With r2SCAN+D3(BJ)-ATM, we obtain for neutral antisite Sb on the Cd sublattice in Ca2CdSbBi (Cmc2_1, #36) (30-atom host supercell, chemical potentials taken from the elemental phases) (remark: doubtful: it includes the strain energy of another functional's geometry) an E_form of 1.74 eV. Calculations on Au substituting for Ag (10-fold site) in Ag3Te2 (P2) (1 in 18) with DFT (PBEsol) yield a substitutional energy of 0.12 eV. With EAM (force field), we obtain for Ti2TaMo3 (P3m1) (remark: without LO-TO splitting) a maximum zone-center phonon frequency (no LO-TO splitting) of 286 cm⁻¹. With EAM (force field), we obtain for AlNi4 (I4/m, #87) a lowest optical-branch frequency at the BZ center (negative for an imaginary mode) of 188.4 cm⁻¹.